Relaxed structures from a DFT study of these cases:
- B on Si's site with added H near the interface of HfO2 on Si(001)
- B on Si's site near the interface of HfO2 on Si(001)

They can include metastable forms and reference structures, such as a clean host or a free molecule. Learned potentials proposed many of the starting structures, and made any amorphous part.

A periodic cell (BH5Hf39O90Si103), relaxed in r2SCAN:
238
Lattice="10.8885 0 0 0 10.8885 0 -0.3885 -0.5417 31.6355" pbc="T T T"
O 1.32 9.33 0.151
O 1.191 4.132 0.259
Si 7.631 8.366 0.372
Si 0.159 10.469 0.399
Si 5.35 10.697 0.418
Si 2.407 3.059 0.529
Si 10.87 5.173 0.645
Si 7.44 3.162 0.727
Si 5.825 4.959 0.718
Si 2.385 8.203 0.682
Si 1.238 1.299 1.674
Si 9.32 9.46 1.683
Si 6.531 1.317 1.833
Si 9.303 4.007 1.916
Si 3.972 4.088 1.921
Si 6.693 6.778 1.89
Si 3.923 9.483 1.874
Si 1.138 6.728 1.966
Si 8.007 -0.041 3.105
Si 10.724 2.583 3.142
Si 2.548 -0.003 3.175
Si 5.278 8.104 3.226
Si 10.621 8.132 3.195
Si 5.213 2.637 3.276
Si 2.583 5.421 3.27
Si 8.048 5.45 3.29
Si 9.352 1.28 4.537
Si 1.19 3.994 4.531
Si 1.152 9.501 4.518
Si 6.663 9.493 4.528
Si 3.874 1.295 4.627
Si 6.624 4.039 4.571
Si 3.908 6.781 4.623
Si 9.38 6.782 4.652
Si 5.288 -0.065 5.92
Si 10.693 -0.062 5.925
Si 8.001 2.663 5.905
Si 10.755 5.376 5.929
Si 2.513 8.144 5.92
Si 7.984 8.143 5.947
Si 2.524 2.672 5.957
Si 5.263 5.389 5.954
Si 1.16 1.305 7.291
Si 6.639 1.304 7.294
Si 3.898 4.029 7.326
Si 9.365 4.024 7.267
Si 1.199 6.748 7.312
Si 6.628 6.767 7.291
Si 3.905 9.477 7.274
Si 9.348 9.477 7.323
Si 2.544 -0.052 8.624
Si 10.708 2.675 8.65
Si 8.008 5.397 8.615
Si 5.248 8.108 8.643
Si 7.986 -0.053 8.685
Si 5.276 2.656 8.67
Si 2.549 5.396 8.699
Si 10.707 8.1 8.673
Si 3.88 1.287 10.017
Si 9.365 1.324 10.022
Si 1.168 4.017 10.046
Si 6.664 4.05 9.989
Si 9.344 6.723 10.03
Si 3.93 6.758 10.047
Si 1.21 9.474 10
Si 6.593 9.457 10.027
Si 5.215 -0.08 11.392
Si -0.131 -0.034 11.352
Si 2.535 2.645 11.4
Si 8.028 2.718 11.366
Si 5.303 5.373 11.376
Si 10.699 5.376 11.422
Si 2.558 8.129 11.388
Si 7.936 8.054 11.371
Si 6.581 1.382 12.621
Si 9.347 9.463 12.592
Si 3.931 4.013 12.714
Si 1.226 6.737 12.73
Si 1.193 1.295 12.813
Si 9.367 4.02 12.842
Si 6.616 6.692 12.823
Si 3.875 9.454 12.833
Si 7.975 0.001 13.822
Si 10.68 8.119 13.967
Si 5.272 2.666 14.1
Si 2.614 5.363 14.09
Si 2.566 -0.015 14.236
Si -0.079 2.714 14.22
Si 7.968 5.33 14.241
Si 5.206 8.025 14.177
Si 6.661 9.555 15.176
Si 9.24 1.294 15.293
Si 9.479 6.712 15.421
Si 1.121 9.399 15.436
Si 3.938 1.427 15.601
Si 1.465 3.975 15.597
Si 6.533 3.965 15.63
Si 3.881 6.637 15.653
Si 8.102 8.281 16.448
Si 10.3 10.56 16.549
Si 5.524 0.007 16.736
Si 0.378 5.78 16.695
Si 1.965 7.58 16.656
Si 7.68 2.26 16.781
B 2.95 2.932 16.794
Si 4.967 5.014 17.141
O 9.163 9.443 17.213
H 2.048 1.221 17.254
O 6.662 1.06 17.351
O 6.98 7.564 17.356
O 3.843 3.792 17.608
O 2.14 2.021 17.798
O 10.558 0.401 18.016
H 8.385 2.824 17.961
O 4.985 9.887 17.953
H 2.141 7.997 18.067
O -0.019 5.42 18.228
O 5.589 5.626 18.538
Hf 5.934 8.006 18.994
Hf 9.188 10.236 19.288
O 7.665 9.007 19.388
Hf 0.926 1.409 19.474
O 1.668 10.324 19.525
O 3.887 7.921 19.575
O 10.565 2.885 19.747
Hf 3.676 10.041 19.683
O 8.556 6.175 19.832
O 8.085 0.925 19.89
O 4.331 1.115 19.878
O 6.011 3.033 20.047
Hf 10.106 4.903 19.96
Hf 4 3.236 20.235
O 10.076 8.781 20.32
Hf 6.828 4.973 20.434
O 2.512 4.616 20.457
O 5.467 9.764 20.625
O 8.509 3.81 20.669
O 6.482 7.132 20.699
O 10.493 0.423 20.764
Hf 6.241 0.911 20.763
O 2.114 2.065 20.955
O 4.831 5.08 21.094
Hf 3.339 6.652 21.129
Hf 8.337 7.87 21.152
Hf 9.187 2.044 21.382
O 0.359 5.322 21.526
Hf 0.858 9.607 21.47
O 1.526 7.684 21.572
O 2.944 10.115 21.615
O 7.615 9.928 21.875
O 7.3 1.961 22.186
O 4.063 2.9 22.249
Hf 1.667 3.861 22.256
O 4.419 7.704 22.329
O 9.145 6.401 22.398
O -0.221 2.859 22.527
O 6.915 4.973 22.496
O 5.237 0.497 22.639
Hf 3.196 0.886 22.749
Hf 5.686 9.155 22.759
O 3.035 5.463 22.928
O 10.215 8.791 22.877
Hf 0.164 6.807 22.995
O 1.093 -0.184 23.23
Hf 5.028 4.562 23.237
O 7.407 7.992 23.22
O 9.231 0.799 23.38
O 2.031 2.304 23.631
Hf 8.623 9.787 23.707
O 0.864 5.079 24.049
Hf 7.848 6.043 24.01
Hf 0.209 1.522 24.07
Hf 6.779 1.517 24.099
O 1.649 7.765 24.339
O 6.001 3.281 24.417
O 6.674 10.383 24.426
O 3.309 -0.216 24.486
O 5.738 6.028 24.512
O 9.939 6.69 24.83
O 4.966 8.622 24.758
Hf 2.621 6.024 24.948
O 3.672 4.272 25.092
O 8.555 4.453 25.209
Hf 1.66 9.606 25.269
O 0.269 2.897 25.528
O 5.129 1.365 25.594
O 8.863 9.647 25.697
O 0.727 0.435 25.773
O 8.004 1.541 25.756
Hf 10.526 4.838 25.764
O 7.66 7.085 25.829
Hf 4.786 10.303 25.905
Hf 5.684 7.287 26.1
Hf 4.394 3.028 26.414
O 1.419 5.697 26.546
O 3.67 6.861 26.486
Hf 9.418 7.803 26.567
O 0.353 8.746 26.718
Hf 7.809 3.314 26.842
O 3.053 9.524 26.782
O 5.953 4.219 26.898
O 6.233 9.225 27.05
Hf 8.019 -0.113 27.311
O 2.52 2.72 27.34
O 9.788 3.41 27.345
Hf 0.49 1.855 27.351
O 9.899 6.022 27.505
O 4.504 0.341 27.946
O 9.828 0.526 27.859
O 7.1 1.718 28.01
Hf 2.361 6.698 28.128
O 6.134 6.755 28.108
O 8.908 8.929 28.21
O 1.442 0.249 28.54
O 7.842 4.341 28.738
O 3.694 5.305 28.674
Hf -0.062 9.751 28.691
O 4.748 2.969 28.76
Hf 3.128 9.959 28.82
Hf 5.875 4.912 28.886
Hf 10.104 4.651 29.016
O 1.642 8.492 28.995
O 0.541 3 29.083
O 6.942 -0.427 29.193
Hf 2.518 3.64 29.158
O 1.217 5.393 29.178
O 4.363 8.435 29.21
Hf 6.354 8.496 29.185
Hf 5.649 1.185 29.284
O 7.479 7.349 30.475
O 10.219 10.253 30.517
O 4.418 -0.046 30.632
O 2.784 2.427 30.728
O 5.364 4.861 30.797
H 7.252 2.284 30.877
O 9.779 5.119 30.911
H 2.649 6.987 31.158
O 6.075 9.003 31.556

A periodic cell (BH5Hf39O90Si103), relaxed in r2SCAN:
238
Lattice="10.8885 0 0 0 10.8885 0 -0.3885 -0.5417 31.6355" pbc="T T T"
O 1.302 9.344 0.158
O 1.167 4.144 0.277
Si 7.621 8.382 0.39
Si 0.14 10.483 0.397
Si 5.34 10.708 0.423
Si 2.387 3.076 0.544
Si 10.848 5.191 0.647
Si 7.418 3.18 0.736
Si 5.806 4.977 0.722
Si 2.368 8.219 0.689
Si 1.212 1.316 1.676
Si 9.303 9.485 1.694
Si 6.506 1.339 1.841
Si 9.276 4.032 1.919
Si 3.949 4.114 1.928
Si 6.668 6.798 1.898
Si 3.901 9.506 1.876
Si 1.112 6.749 1.969
Si 7.984 -0.016 3.109
Si 10.696 2.607 3.139
Si 2.523 0.019 3.176
Si 5.251 8.128 3.228
Si 10.599 8.156 3.201
Si 5.188 2.662 3.282
Si 2.557 5.447 3.273
Si 8.022 5.473 3.295
Si 9.322 1.31 4.538
Si 1.154 4.021 4.526
Si 1.125 9.528 4.521
Si 6.632 9.522 4.526
Si 3.841 1.324 4.63
Si 6.595 4.067 4.575
Si 3.878 6.811 4.625
Si 9.349 6.811 4.654
Si 5.256 -0.037 5.92
Si 10.663 -0.031 5.923
Si 7.97 2.692 5.907
Si 10.723 5.405 5.928
Si 2.484 8.174 5.923
Si 7.95 8.174 5.945
Si 2.483 2.704 5.952
Si 5.232 5.42 5.953
Si 1.122 1.34 7.29
Si 6.602 1.337 7.291
Si 3.853 4.066 7.314
Si 9.33 4.058 7.266
Si 1.163 6.782 7.309
Si 6.592 6.804 7.29
Si 3.873 9.508 7.277
Si 9.31 9.514 7.316
Si 2.509 -0.014 8.618
Si 10.669 2.709 8.65
Si 7.969 5.433 8.609
Si 5.215 8.143 8.649
Si 7.948 -0.019 8.683
Si 5.22 2.688 8.651
Si 2.515 5.436 8.697
Si 10.668 8.139 8.661
Si 3.842 1.321 10.017
Si 9.315 1.365 10.022
Si 1.137 4.051 10.036
Si 6.591 4.094 9.957
Si 9.304 6.767 10.016
Si 1.167 9.517 9.985
Si 6.555 9.499 10.031
Si 3.888 6.803 10.056
Si 10.719 0.004 11.343
Si 7.926 2.755 11.324
Si 5.175 -0.038 11.403
Si 2.5 2.68 11.398
Si 5.255 5.406 11.38
Si 10.67 5.423 11.391
Si 7.898 8.094 11.367
Si 2.52 8.196 11.384
Si 6.52 1.431 12.648
Si 9.312 9.503 12.585
Si 3.899 4.029 12.73
Si 9.258 4.085 12.736
Si 1.195 6.792 12.703
Si 1.155 1.332 12.806
Si 6.56 6.743 12.815
Si 3.828 9.52 12.856
Si 7.932 0.036 13.813
Si 10.66 8.167 13.952
Si 10.623 2.73 14.07
Si 2.592 5.425 14.059
Si 5.218 2.701 14.171
Si 7.943 5.392 14.203
Si 5.15 8.061 14.187
Si 2.517 0.048 14.289
Si 6.62 9.594 15.161
Si 9.204 1.31 15.292
Si 1.084 4.178 15.335
Si 9.408 6.807 15.397
Si 1.104 9.415 15.433
Si 6.583 4.009 15.607
Si 3.936 1.409 15.717
Si 3.859 6.642 15.682
H 1.898 3.292 16.22
Si 8.074 8.372 16.438
Si 10.324 -0.281 16.545
Si 0.257 5.897 16.695
Si 1.94 7.603 16.675
Si 5.537 -0.001 16.768
Si 7.679 2.285 16.795
Si 5.122 5.09 17.145
O 9.158 9.511 17.192
B 3.395 2.662 17.314
O 6.977 7.64 17.35
O 6.647 1.097 17.352
O 4.116 3.811 17.689
O 10.626 0.425 18.004
H 8.388 2.844 17.973
O 5.012 9.892 17.984
H 2.106 8.018 18.087
O -0.03 5.379 18.195
O 2.594 2.212 18.321
O 5.726 5.702 18.539
Hf 5.99 7.983 19.058
Hf 9.266 10.221 19.296
Hf 1.065 1.389 19.435
O 7.744 8.978 19.42
O 1.711 10.283 19.534
O 3.925 7.866 19.578
Hf 3.708 9.981 19.72
O -0.243 2.829 19.759
O 8.136 0.885 19.884
O 8.62 6.134 19.853
O 4.393 1.025 20.007
Hf 10.157 4.839 19.966
O 6.028 2.991 20.055
Hf 4 3.141 20.222
O 10.146 8.735 20.296
O 2.525 4.531 20.487
Hf 6.867 4.925 20.454
O 5.516 9.672 20.638
O 8.559 3.755 20.656
O 6.555 7.092 20.741
O 10.547 0.376 20.758
Hf 6.31 0.831 20.807
O 2.122 1.945 21.069
O 4.854 5.038 21.07
Hf 3.363 6.591 21.139
Hf 8.42 7.83 21.161
Hf 9.258 1.99 21.381
O 0.391 5.268 21.539
Hf 0.888 9.572 21.479
O 1.551 7.635 21.577
O 2.976 10.048 21.647
O 7.625 9.929 21.899
O 7.359 1.92 22.196
O 4.079 2.865 22.266
Hf 1.702 3.793 22.285
O 4.453 7.641 22.33
O 9.173 6.337 22.417
O 6.942 4.922 22.501
O -0.182 2.814 22.555
O 5.28 0.447 22.668
Hf 3.235 0.856 22.744
O 10.204 8.727 22.837
Hf 5.719 9.092 22.773
O 3.064 5.421 22.939
Hf 0.194 6.755 22.998
Hf 5.053 4.518 23.232
O 7.448 7.96 23.228
O 1.1 -0.262 23.269
O 9.276 0.751 23.387
O 2.074 2.243 23.687
Hf 8.648 9.752 23.715
Hf 7.871 6.005 24.017
Hf 0.245 1.469 24.095
Hf 6.807 1.48 24.101
O 0.892 5.032 24.062
O 1.666 7.722 24.346
O 6.035 3.246 24.418
O 3.332 -0.266 24.494
O 5.763 5.989 24.514
O 6.708 10.345 24.463
O 9.966 6.653 24.838
O 4.993 8.579 24.76
Hf 2.645 5.984 24.954
O 3.697 4.233 25.098
O 8.575 4.42 25.216
Hf 1.687 9.57 25.269
O 0.279 2.856 25.545
O 5.146 1.334 25.591
O 8.906 9.615 25.703
O 0.761 0.396 25.803
O 8.031 1.51 25.76
Hf 10.545 4.799 25.77
O 7.682 7.052 25.835
Hf 4.812 10.27 25.9
Hf 5.705 7.245 26.103
Hf 4.402 2.986 26.42
O 3.688 6.828 26.491
O 1.438 5.656 26.552
Hf 9.444 7.769 26.571
O 0.383 8.701 26.738
Hf 7.819 3.284 26.841
O 3.081 9.483 26.791
O 5.958 4.183 26.905
O 6.255 9.188 27.057
Hf 8.037 -0.144 27.305
Hf 0.502 1.823 27.366
O 2.532 2.69 27.352
O 9.795 3.377 27.358
O 9.917 5.987 27.511
O 4.521 0.321 27.939
O 9.843 0.492 27.864
O 7.113 1.689 28.006
Hf 2.363 6.672 28.124
O 6.149 6.724 28.115
O 8.925 8.894 28.214
O 1.456 0.22 28.56
O 7.848 4.314 28.744
O 3.7 5.285 28.677
Hf -0.048 9.719 28.699
O 4.757 2.945 28.782
Hf 3.145 9.932 28.813
Hf 5.882 4.882 28.888
Hf 10.112 4.623 29.02
O 1.662 8.465 29.012
O 0.552 2.977 29.095
O 6.96 -0.452 29.196
Hf 2.527 3.623 29.162
O 1.225 5.37 29.187
O 4.391 8.426 29.235
Hf 6.374 8.474 29.179
Hf 5.665 1.158 29.279
O 7.485 7.356 30.503
O 10.204 10.252 30.514
O 4.421 -0.042 30.634
O 2.776 2.437 30.755
O 5.36 4.872 30.801
H 7.239 2.299 30.889
O 9.768 5.127 30.907
H 2.637 6.994 31.175
O 6.072 9.017 31.585

A periodic cell (BH5Hf39O90Si103), relaxed in r2SCAN:
238
Lattice="10.8885 0 0 0 10.8885 0 -0.3885 -0.5417 31.6355" pbc="T T T"
O 1.335 9.372 0.15
O 1.19 4.165 0.272
Si 7.64 8.4 0.389
Si 0.16 10.498 0.388
Si 5.359 10.722 0.427
Si 2.408 3.095 0.54
Si 10.87 5.211 0.643
Si 7.442 3.201 0.729
Si 5.827 4.995 0.717
Si 2.393 8.241 0.684
Si 1.23 1.337 1.667
Si 9.326 9.504 1.69
Si 6.529 1.362 1.836
Si 3.971 4.136 1.924
Si 9.298 4.054 1.915
Si 6.689 6.817 1.894
Si 3.923 9.525 1.878
Si 1.135 6.773 1.963
Si 8.01 0.01 3.104
Si 10.721 2.631 3.133
Si 2.545 0.045 3.169
Si 5.278 8.152 3.224
Si 10.625 8.181 3.197
Si 5.214 2.689 3.278
Si 2.583 5.474 3.268
Si 8.048 5.497 3.289
Si 9.348 1.339 4.534
Si 1.18 4.049 4.518
Si 6.658 9.549 4.52
Si 1.15 9.557 4.517
Si 3.864 1.35 4.621
Si 6.623 4.097 4.57
Si 3.905 6.841 4.62
Si 9.374 6.837 4.648
Si 5.283 -0.006 5.911
Si 10.691 0.001 5.918
Si 2.512 2.733 5.942
Si 7.999 2.725 5.903
Si 10.751 5.434 5.92
Si 5.265 5.457 5.947
Si 2.513 8.207 5.918
Si 7.978 8.203 5.937
Si 1.151 1.375 7.286
Si 6.628 1.37 7.281
Si 3.885 4.099 7.295
Si 9.36 4.092 7.264
Si 1.192 6.813 7.298
Si 6.623 6.84 7.293
Si 3.901 9.544 7.273
Si 9.337 9.544 7.304
Si 2.541 0.026 8.616
Si 5.252 2.731 8.636
Si 10.7 2.746 8.649
Si 8.005 5.469 8.611
Si 5.246 8.187 8.65
Si 10.697 8.174 8.647
Si 7.977 0.014 8.667
Si 2.551 5.466 8.677
Si 3.873 1.379 10.005
Si 9.343 1.392 10.008
Si 1.18 4.091 10.028
Si 6.627 4.124 9.953
Si 3.918 6.829 10.037
Si 9.345 6.807 10.015
Si 1.19 9.553 9.971
Si 6.585 9.555 10.032
Si 10.748 0.043 11.334
Si 7.962 2.777 11.319
Si 5.213 0.047 11.395
Si 2.531 2.724 11.405
Si 5.289 5.441 11.367
Si 10.727 5.466 11.386
Si 7.935 8.144 11.355
Si 2.543 8.222 11.351
Si 9.338 9.555 12.586
Si 6.548 1.505 12.691
Si 3.934 4.081 12.735
Si 9.327 4.095 12.702
Si 1.24 6.84 12.717
Si 1.179 1.367 12.803
Si 6.6 6.786 12.787
Si 3.834 9.585 12.776
Si 7.967 0.089 13.835
Si 10.687 8.217 13.954
Si 10.669 2.766 14.093
Si 8.009 5.405 14.133
Si 2.655 5.483 14.081
Si 5.169 8.161 14.085
Si 2.537 0.055 14.25
Si 5.236 2.795 14.227
Si 6.64 9.619 15.15
Si 9.22 1.359 15.329
Si 1.153 4.215 15.348
Si 9.456 6.797 15.363
Si 1.107 9.466 15.449
Si 6.667 4.134 15.639
Si 3.938 6.811 15.631
Si 3.955 1.378 15.654
H 1.968 3.355 16.231
Si 8.039 8.299 16.367
Si 10.257 10.572 16.566
Si 5.538 0.008 16.749
Si 0.303 5.921 16.702
Si 1.975 7.658 16.673
Si 7.674 2.334 16.829
Si 5.81 5.948 16.982
O 6.811 7.392 17.151
O 9.089 9.431 17.155
O 6.628 1.136 17.325
B 3.247 2.258 17.384
O 2.205 1.558 17.922
H 8.368 2.849 18.033
O 4.993 9.905 17.965
O 10.467 0.331 18.063
O 3.876 3.221 18.073
H 2.154 8.073 18.081
O -0.045 5.417 18.195
O 5.73 5.824 18.617
Hf 5.922 8.009 19.178
O 7.712 8.851 19.258
Hf 9.168 10.182 19.334
Hf 0.957 1.303 19.431
O 3.876 7.914 19.62
O 1.623 10.185 19.578
O 10.584 2.806 19.726
Hf 3.642 10.04 19.69
O 8.562 6.103 19.844
O 8.063 0.877 19.88
Hf 10.128 4.809 19.947
O 4.33 1.063 20.007
O 6.05 3 20.111
Hf 4.011 3.224 20.14
O 10.115 8.685 20.267
O 2.519 4.587 20.49
Hf 6.868 4.929 20.508
O 5.501 9.698 20.591
O 8.543 3.747 20.693
O 10.464 0.321 20.799
Hf 6.244 0.928 20.786
O 6.526 7.155 20.851
O 2.1 1.998 20.972
O 4.85 5.056 21.072
Hf 3.322 6.586 21.151
Hf 8.454 7.795 21.202
Hf 9.229 1.97 21.393
O 0.354 5.22 21.528
Hf 0.85 9.52 21.479
O 1.518 7.593 21.585
O 2.938 10.068 21.632
O 7.732 9.788 21.794
O 7.339 1.911 22.209
O 4.056 2.856 22.282
Hf 1.697 3.76 22.255
O 4.401 7.661 22.349
O 9.142 6.269 22.419
O -0.194 2.776 22.543
O 6.916 4.883 22.534
O 5.284 0.421 22.636
Hf 3.258 0.862 22.706
Hf 5.746 9.042 22.718
O 10.161 8.639 22.798
O 3.047 5.41 22.939
Hf 0.172 6.698 23.001
Hf 5.014 4.477 23.24
O 1.017 -0.348 23.305
O 7.456 7.929 23.28
O 9.234 0.748 23.397
O 2.043 2.193 23.644
Hf 8.653 9.724 23.706
Hf 7.849 5.972 24.042
Hf 0.225 1.435 24.091
Hf 6.827 1.459 24.118
O 0.882 4.996 24.061
O 1.639 7.691 24.341
O 5.991 3.212 24.447
O 6.745 10.322 24.364
O 3.314 -0.265 24.469
O 5.741 5.969 24.523
O 5.014 8.582 24.739
O 9.949 6.619 24.839
Hf 2.635 5.969 24.95
O 3.677 4.209 25.09
O 8.57 4.383 25.223
Hf 1.668 9.556 25.243
O 0.273 2.828 25.536
O 5.179 1.283 25.598
O 8.906 9.587 25.693
O 0.764 0.381 25.809
O 8.036 1.484 25.777
Hf 10.543 4.771 25.77
O 7.675 7.005 25.866
Hf 4.777 10.242 25.888
Hf 5.699 7.241 26.093
Hf 4.433 2.966 26.39
O 1.436 5.632 26.549
O 3.68 6.828 26.478
Hf 9.44 7.746 26.572
O 0.378 8.681 26.731
O 3.069 9.478 26.782
Hf 7.83 3.269 26.867
O 5.968 4.171 26.903
O 6.257 9.194 27.036
Hf 8.036 -0.157 27.306
O 2.551 2.671 27.335
Hf 0.515 1.807 27.362
O 9.809 3.362 27.365
O 9.926 5.97 27.514
O 4.513 0.313 27.941
O 9.847 0.476 27.859
O 7.119 1.68 28.017
Hf 2.359 6.66 28.113
O 6.14 6.723 28.112
O 8.92 8.879 28.211
O 1.457 0.207 28.563
O 7.852 4.308 28.746
O 3.707 5.282 28.664
Hf -0.048 9.706 28.691
O 4.764 2.94 28.778
Hf 3.144 9.922 28.809
Hf 5.882 4.881 28.882
Hf 10.134 4.613 29.024
O 1.665 8.45 29.002
O 0.573 2.965 29.09
Hf 2.548 3.61 29.143
O 6.961 -0.458 29.19
O 1.237 5.359 29.186
O 4.402 8.433 29.239
Hf 6.384 8.469 29.173
Hf 5.657 1.15 29.277
O 7.498 7.367 30.502
O 10.208 10.247 30.505
O 4.43 -0.035 30.64
O 2.797 2.446 30.752
O 5.37 4.885 30.796
H 7.265 2.318 30.885
O 9.785 5.14 30.903
H 2.664 7.015 31.172
O 6.09 9.033 31.589

A periodic cell (BH5Hf39O90Si103), relaxed in r2SCAN:
238
Lattice="10.8885 0 0 0 10.8885 0 -0.3885 -0.5417 31.6355" pbc="T T T"
O 1.298 9.364 0.133
O 1.172 4.168 0.253
Si 7.626 8.391 0.393
Si 0.136 10.5 0.397
Si 5.339 10.713 0.404
Si 2.377 3.087 0.549
Si 10.842 5.204 0.631
Si 7.413 3.192 0.725
Si 5.804 4.99 0.713
Si 2.36 8.236 0.676
Si 1.203 1.333 1.677
Si 9.3 9.502 1.693
Si 6.499 1.35 1.824
Si 9.273 4.047 1.908
Si 3.944 4.133 1.92
Si 6.662 6.812 1.891
Si 3.896 9.522 1.861
Si 1.101 6.769 1.953
Si 7.978 0.004 3.101
Si 10.69 2.627 3.136
Si 2.524 0.038 3.17
Si 5.248 8.149 3.216
Si 10.598 8.174 3.197
Si 5.186 2.68 3.271
Si 2.549 5.47 3.259
Si 8.02 5.49 3.288
Si 9.316 1.332 4.531
Si 1.152 4.046 4.517
Si 1.124 9.549 4.515
Si 6.628 9.543 4.518
Si 3.839 1.346 4.624
Si 6.592 4.087 4.568
Si 3.87 6.837 4.609
Si 9.345 6.831 4.649
Si 5.256 -0.014 5.914
Si 10.661 -0.006 5.914
Si 2.482 2.731 5.943
Si 7.97 2.714 5.902
Si 5.224 5.449 5.938
Si 10.723 5.428 5.923
Si 2.483 8.198 5.917
Si 7.947 8.198 5.939
Si 1.118 1.37 7.28
Si 6.603 1.361 7.286
Si 3.849 4.1 7.304
Si 9.329 4.082 7.261
Si 1.163 6.808 7.304
Si 6.583 6.831 7.279
Si 3.871 9.533 7.271
Si 9.307 9.542 7.308
Si 2.509 0.02 8.605
Si 5.225 2.727 8.633
Si 7.959 5.456 8.593
Si 5.214 8.173 8.649
Si 10.666 8.168 8.649
Si 7.951 0.009 8.684
Si 10.67 2.738 8.651
Si 2.513 5.466 8.699
Si 3.847 1.368 9.989
Si 9.318 1.396 10.028
Si 1.133 4.082 10.044
Si 6.596 4.117 9.957
Si 9.291 6.792 9.989
Si 1.168 9.549 9.968
Si 6.556 9.532 10.035
Si 3.894 6.826 10.058
Si 10.727 0.033 11.339
Si 7.93 2.786 11.342
Si 5.179 0.031 11.383
Si 2.522 2.717 11.391
Si 5.267 5.426 11.387
Si 10.639 5.458 11.378
Si 7.896 8.104 11.357
Si 2.52 8.235 11.363
Si 9.303 9.527 12.562
Si 6.514 1.483 12.679
Si 3.893 4.075 12.748
Si 1.174 6.825 12.656
Si 1.173 1.373 12.789
Si 9.237 4.13 12.769
Si 6.555 6.776 12.827
Si 3.84 9.587 12.805
Si 7.919 0.036 13.803
Si 10.667 8.205 13.925
Si 2.604 5.535 14.021
Si 10.658 2.781 14.053
Si 5.09 8.092 14.129
Si 5.223 2.765 14.232
Si 2.533 0.077 14.267
Si 7.918 5.427 14.277
Si 6.624 9.548 15.138
Si 9.277 1.284 15.218
Si 1.155 4.212 15.305
Si 9.47 6.818 15.393
Si 1.161 9.407 15.405
Si 3.997 6.58 15.612
Si 3.978 1.393 15.725
Si 6.613 3.985 15.752
H 2.009 3.308 16.146
Si 8.136 8.385 16.419
Si 10.407 -0.267 16.495
Si 2.082 7.596 16.569
Si 7.792 2.21 16.747
Si 0.354 5.932 16.673
Si 5.6 -0.03 16.767
O 9.211 9.549 17.165
O 6.751 1.032 17.338
B 3.381 2.59 17.329
O 7.132 7.713 17.464
O 4.011 3.753 17.813
Si 5.54 4.488 17.841
H 8.545 2.742 17.913
O -0.206 0.464 17.967
H 2.208 8.06 17.977
O 5.071 9.889 18.04
O 0.029 5.435 18.193
O 2.561 2.051 18.274
O 5.72 5.909 18.645
Hf 5.98 8.011 19.044
O 6.014 3.573 19.209
Hf 9.314 10.252 19.213
Hf 1.062 1.39 19.435
O 7.667 9.197 19.494
O 1.717 10.281 19.55
O 3.876 7.883 19.619
Hf 3.705 9.994 19.713
O 8.207 0.933 19.84
O -0.21 2.873 19.802
O 8.67 6.247 19.845
Hf 10.175 4.885 19.915
O 4.66 1.038 20.029
Hf 4.086 3.137 20.246
O 10.166 8.762 20.221
O 2.58 4.453 20.469
Hf 6.931 5.12 20.47
O 8.528 3.818 20.591
O 5.417 9.51 20.729
Hf 6.488 0.393 20.81
O 10.551 0.398 20.763
O 6.609 7.195 20.812
O 2.238 1.936 21.038
O 4.91 4.965 21.096
Hf 3.334 6.547 21.122
Hf 8.51 7.898 21.191
Hf 9.22 2.047 21.324
O 0.429 5.278 21.491
Hf 0.882 9.575 21.466
O 1.561 7.635 21.583
O 2.959 10.094 21.649
O 7.616 9.89 21.939
O 7.259 1.878 22.027
Hf 1.672 3.757 22.248
O 4.277 2.776 22.261
O 9.181 6.321 22.401
O 4.419 7.514 22.376
O -0.2 2.8 22.547
O 6.968 4.964 22.506
O 5.343 0.29 22.703
Hf 3.338 0.851 22.743
O 10.13 8.691 22.744
Hf 5.702 8.936 22.834
O 3.065 5.317 22.918
Hf 0.201 6.735 22.997
O 0.999 -0.358 23.31
Hf 5.111 4.478 23.26
O 7.488 7.961 23.302
O 9.175 0.791 23.382
O 2.078 2.204 23.623
Hf 8.653 9.746 23.78
Hf 6.838 1.447 24.016
O 0.885 5.003 24.032
Hf 7.897 6.002 24.039
Hf 0.24 1.434 24.067
O 1.672 7.677 24.339
O 6.237 3.257 24.375
O 3.313 -0.28 24.482
O 5.777 5.985 24.531
O 6.755 10.326 24.545
O 9.975 6.646 24.83
O 4.98 8.569 24.765
Hf 2.665 5.928 24.934
O 3.754 4.173 25.102
O 8.604 4.417 25.197
Hf 1.683 9.539 25.273
O 5.116 1.369 25.492
O 0.296 2.822 25.515
O 8.031 1.476 25.743
O 8.982 9.594 25.718
O 0.754 0.373 25.794
Hf 10.559 4.761 25.759
O 7.691 7.033 25.87
Hf 4.828 10.293 25.876
Hf 5.708 7.237 26.134
Hf 4.364 2.928 26.486
O 1.456 5.605 26.523
O 3.686 6.8 26.47
Hf 9.465 7.731 26.597
O 0.412 8.649 26.747
Hf 7.792 3.257 26.771
O 3.105 9.475 26.774
O 5.931 4.146 26.893
O 6.251 9.178 27.049
Hf 8.031 -0.153 27.288
O 9.777 3.337 27.319
Hf 0.48 1.795 27.356
O 2.496 2.675 27.371
O 9.934 5.946 27.494
O 4.521 0.355 27.891
O 9.835 0.464 27.863
O 7.1 1.678 27.975
Hf 2.345 6.648 28.106
O 6.14 6.71 28.125
O 8.93 8.866 28.218
O 1.451 0.203 28.545
O 7.844 4.295 28.704
O 3.678 5.266 28.668
Hf -0.047 9.704 28.72
O 4.743 2.931 28.785
Hf 3.155 9.923 28.788
Hf 5.876 4.859 28.877
Hf 10.065 4.58 29.006
O 1.68 8.456 29.005
O 0.512 2.954 29.09
O 6.965 -0.455 29.176
Hf 2.48 3.62 29.181
O 1.198 5.354 29.163
O 4.408 8.437 29.222
Hf 6.39 8.469 29.192
Hf 5.669 1.153 29.273
O 7.503 7.359 30.506
O 10.195 10.269 30.51
O 4.426 -0.043 30.601
O 2.758 2.428 30.753
O 5.37 4.875 30.785
H 7.218 2.314 30.87
O 9.754 5.118 30.884
H 2.628 7.009 31.161
O 6.075 9.023 31.557
